Simulation summary

## Hf2NbTe6 [C2/m]
MGGAC results
density of states N(E) averaged over approximately E_F ± 0.2 eV: 0.484 states/eV per atom